Calculated properties

PBEsol on HSE06 geometries predicts that silicon replacing zirconium next to nitrogen replacing oxygen (Si$_{\mathrm{Zr}}$–N$_{\mathrm{O}}$) in monoclinic ZrO$_2$ (q = 0, S = 1/2, 4-fold coordinated O site with a mean Zr–O distance of 2.21 Å, approximate C1 symmetry) (remark: this charge is never the stable one) has a net spin magnetization summed over all N sites of 0.69 electrons, a net spin magnetization summed over all O sites of 0.29 electrons, a net spin magnetization summed over all Si sites of 0.00 electrons and a net spin magnetization summed over all Zr sites of 0.02 electrons.